Calculated properties

Task: estimate the r2SCAN meta-GGA result for gold at the tungsten position (Au_W) in WO3 (P2_1/c, No. 14) (remark: this charge state isn't settled).
Answer: Bader charge of the Au atom (defect charge +1) 1.43 e